GaB2N2As (P3m1) | r2SCAN+rVV10 | theoretical energy band gap 0.00 eV
ScBiO3 (Cc) | GGA-PBEsol | theoretical energy band gap 2.62 eV
LiHfIrSn (F-43m) | r2SCAN meta-GGA | electron effective mass 5.02 m₀
CsK₂OI (P4/mmm) | HSE06 hybrid DFT (remark: doubtful: the cell and its end members may not have kept one structure) | ΔH_mix relative to K₃OI (Pm3̄m) and Cs₃OI (Pm3̄m) 23.06 meV atom⁻¹
CdAlSbSe (R3m), biaxial ε∥ = -3%, (0001) plane | r2SCAN meta-GGA | V/N 27.8 Å^3/atom
As₃GaN₄ (P4̄m2) | rev-vdW-DF2 (remark: doubtful: it includes the strain energy of another functional's geometry) | E_f 0.63 eV per atom
gallium(III) phosphide (GaP) (Cmc2₁) | r2SCAN meta-GGA | G_VRH 58.25 GPa | E_Hill 143.2 GPa | frequency of the highest optical mode at Γ in the computed cell 375.2 cm-1 | Poisson's ratio (Hill) 0.229 | vL (polycrystal) 6.332 km/s | isotropic aggregate VS 3.755 km/s; vs observed: GaP (F-43m): Young's modulus = 140 GPa, longitudinal speed of sound = 6.3 km/s, transverse speed of sound = 3.75 km/s; GaP (zincblende, F-43m): shear modulus = 58 GPa (isotropic polycrystal average), Poisson's ratio = 0.307
AlGa₄N₄P (Cm) | r2SCAN meta-GGA | V/N 12.6 Å^3/atom
InAlN2 (R-3m), -0.8% biaxial strain in the (11-20) plane | GGA-PBEsol | energy difference ΔE with respect to the unstrained lattice 2.156 meV atom⁻¹ | avg. in-plane stress (+ = tension) -3.891 GPa
Zn5Se4Te (R3m) | DFT-LDA | electron effective mass 0.08 m₀
SrCa₃Cu (Pm3̄m), same cell size and shape as SrCa₃Pt | DFT-LDA (remark: doubtful) | electronic density of states near the Fermi level (within about 0.2 eV) 1.077 states/eV per atom
BiTlF₆ (R3̄), biaxially strained by +2.4% in the (101̄0) plane, cell otherwise fixed | GGA-PBEsol | average distance from each atom to its closest neighbor 2.186 Å | minimum first-shell coordination distance d_min of Tl 2.171 Å | first-shell Tl bond distance (max.) 2.183 Å
ZnHg3Se2Te2 (Cmm2), on the lattice of CdHg3Se2Te2 | HSE06 hybrid DFT | theoretical energy band gap 0.24 eV
Na₃Cd₂Cl₇ (I4/mmm) | SevenNet-0 (machine-learned potential) (remark: without LO-TO splitting) | top zone-centre optical mode 263 cm-1
Ta₂PdAuAl₂ (C2/m) | HSE03 | V/N 15.8 Å^3/atom
MgMnSe₂ (Cm) | PET-OMat-S (machine-learned potential) (remark: not the ground state) | softest optical mode frequency at q = 0 (negative if unstable) 44.30 cm-1
LiCaBi (P6₃mc) | GGA-PBEsol | softest optical mode frequency at q = 0 (negative if unstable) 29.00 cm-1
SnGe (Pmna), +2% uniaxial strain along [010] | HSEsol | energy difference ΔE with respect to the unstrained lattice 2.966 meV atom⁻¹ | uniaxial tensile stress (negative in compression) 1.743 GPa
CaIn2O4 (Fd-3m) | PET-MAD-S 1.6 (machine-learned potential) | G_VRH 41.62 GPa | E_Hill 113.2 GPa | elastic stiffness constant C11 166.4 GPa | elastic stiffness constant C12 119.1 GPa | elastic stiffness constant C44 60.77 GPa | Poisson's ratio (Hill) 0.360
InGa3As4 (P-43m) | r2SCAN meta-GGA | softest optical mode frequency at q = 0 (negative if unstable) 62.55 cm-1 | isotropic average of the lattice thermal conductivity tensor at 300 K 24.18 W/(m·K) | mean κ_lat of the monoisotopic crystal at T = 300 K 24.42 W/(m·K)
Na2LaBiTe3S (Pm) | GGA-PBEsol | V/N 30.7 Å^3/atom
HfPt₅Al₄ (P4/mmm) | HISS | V/N 15.0 Å^3/atom
KNa₂ZnH₅ (Immm), biaxial ε∥ = -1%, (001) plane | WC | energy difference ΔE with respect to the unstrained lattice 0.587 meV atom⁻¹ | avg. in-plane stress (+ = tension) -0.737 GPa
CsAgMgTe₂ (I4̄m2) | v2-sregTM | theoretical minimum direct energy gap 1.930 eV